Computed values

According to r2SCAN, hexagonal Ba$_3$AlN$_3$ in P6$_3$/m has a theoretical widest gap near the Fermi level of 0.580 eV and a theoretical gap between filled and empty levels of 0.580 eV.

According to HSE06, a neutral Hf vacancy in tetragonal HfTaV$_2$Ge$_2$ in P4mm (24 atoms per supercell) has a density of states within about 0.4 eV of the Fermi level of 0.396 states/eV per atom.

According to r2SCAN, monoclinic TlIn$_3$Ga$_4$C$_6$ in Pm has a theoretical band gap of 0.00 eV.

According to rev-vdW-DF2, rhombohedral TiCu$_2$Al$_4$(11$\bar{2}$0) in R3m (film thickness 4.2 Å) (remark: doubtful: it includes the strain energy of another functional's geometry) has a surface energy of 1.37 J/m2.

At the HSE06 level, the (101) facet of tetragonal magnesium indium selenide (MgIn$_2$Se$_4$) in I$\bar{4}$2m (film thickness 20.7 Å) shows an electron affinity of 4.74 eV.

At the HSEsol level, rhombohedral PdNi$_3$Se$_6$ in R3 shows a density of states within about 0.4 eV of the Fermi level of 0.424 states/eV per atom.

At the r2SCAN level, a neutral Pt vacancy in LaPtInGa2 in P4/nmm (30-atom cell) shows a mean outward shift of the defect site's first shell of neighbours of -0.484 Å and a largest shift of a host atom of 1.964 Å.

At the HSE06 level, tetragonal Cs$_2$VOF$_5$(100) in I4mm (film thickness 9.3 Å) shows an ionization potential of 9.02 eV.

At the rev-vdW-DF2 level, a Ti-for-Sb substitution (3-fold site) in orthorhombic antimony selenide in Pnma (1 of 16 replaced) shows a net spin moment of the cell of 1 μB and a largest spin moment on one atom of 0.653 μB.

According to r2SCAN, S substituting for Se in Pd3Tl2Se2 in R-3m (1 in 8) has a density of states within about 0.4 eV of the Fermi level of 0.518 states/eV per atom.

At the HSE06 level, hexagonal NbPd$_3$ in P6$_3$/mmc shows a density of states within about 0.4 eV of the Fermi level of 0.393 states/eV per atom, a shear modulus (Hill average) of 92.02 GPa, a Young's modulus (Hill average) of 241.7 GPa, an elastic constant C11 of 377.2 GPa, an elastic constant C12 of 152.3 GPa and an elastic constant C13 of 130.1 GPa.

At the r²SCAN+rVV10+SOC level, Ir3Al4 in R-3m shows a volume of 14.7 Å³/atom.

At the PBEsol level, monoclinic Na$_3$LiMn$_2$Br$_4$Cl$_4$ in Pm shows a bulk modulus of 18 GPa.

According to PBEsol, a (110)-oriented film of AgIn$_5$ (roughly 9 Å in thickness, outermost In sites occupied by Ga) has a density of states within about 0.2 eV of the Fermi level of 0.409 states/eV per atom.

According to HSE06, a (001)-oriented film of RuIr$_3$Co (thickness ≈ 10 Å, indices referred to the ordered cell, Ni substituted for the outermost Ir) has a magnetic moment of 1.15 μB/atom.

At the r2SCAN level, orthorhombic BaSrCa$_2$Zn$_2$N$_4$ in Amm2 shows a hole mass (harmonic mean over directions) of 0.733 m_e, a shear modulus (Hill average) of 31.15 GPa, a Young's modulus (Hill average) of 81.49 GPa, an energy of mixing from SrCaZnN2 and BaCaZnN2 in the I4mm structure of 13.40 meV/atom, a Poisson's ratio (Hill average) of 0.308 and a longitudinal speed of sound in a polycrystal of 5.068 km/s.

At the r2SCAN level, triclinic InGaSe$_2$ in P$\bar{1}$ shows a shear modulus (Hill average) of 10.84 GPa, a Young's modulus (Hill average) of 26.98 GPa, a highest zone-centre vibration of the computed cell of 282.6 cm⁻¹, a Poisson's ratio (Hill average) of 0.244, a longitudinal speed of sound in a polycrystal of 2.502 km/s and a transverse speed of sound in a polycrystal of 1.456 km/s.

At the mTASK level, trigonal In$_2$Al$_2$NP$_3$(11$\bar{2}$0) in P3m1 (film thickness 3.8 Å) shows an electron affinity of 2.44 eV.

At the rev-vdW-DF2 level, Cl substituting for Se (site 4 of 7) in Hf4Se7Te in P3m1 (1 in 21) shows a density of states within about 0.4 eV of the Fermi level of 0.256 states/eV per atom.

At the r²SCAN+D3(BJ) level, an As-for-Se substitution in triclinic K$_2$SnSeTe in P$\bar{1}$ (1 of 6 replaced) (remark: doubtful: the moment doesn't fit the electron count, so bands are partly filled on this k-mesh) shows a net spin moment of the cell of 0.833 μB and a largest spin moment on one atom of 0.090 μB.

At the SevenNet-l3i5 (machine-learned potential) level, Cs2CeI6 in P-3m1 shows a formation energy of -1.52 eV/atom.

At the AM05 level, a Ge-for-In substitution in tetragonal In$_2$AlTe$_4$ in I$\bar{4}$2m (1 of 8 replaced) shows a density of states within about 0.4 eV of the Fermi level of 0.249 states/eV per atom.

According to HSEsol, the (10-11) surface of PtAg in R-3m (7.2 Å film) (remark: doubtful: it includes the strain energy of another functional's geometry) has a surface energy of 1.58 J/m2.

At the SevenNet-l3i5 (machine-learned potential) level, an Au-for-Pt substitution in orthorhombic Zr$_4$PtGa$_3$ in Pmm2 (1 of 4 replaced) shows a substitution energy of 0.99 eV.